otherwise clean Si(001)-2×1 with one P atom occupying the closest equivalent top site that is not bonded to the site, reaction SiH2Cl* → SiH2* + Cl* (decomposition of an adsorbed fragment; the group's Cl moves to a surface Si atom that is three or more bonds from its site, and its Si atom bonds to a surface Si atom that is two bonds from its site) at the two atoms of one dimer (Si-SiH2Cl and Si-Cl), 2.36 nm² supercell by HSE06-D3(BJ)//r2SCAN+rVV10 (remark: not checked against measurements; the reference surface relaxed to a lower form) → reaction energy (to the product, at the best site found) -0.76 eV
the reaction Ta(CH3O)2(NH2)* → Ta(CH3O)2* + NH2* on N-terminated ε-TaN(10-11) by rev-vdW-DF2 (remark: this method missed its lab check) → activation barrier from the adsorbed reactant 0.63 eV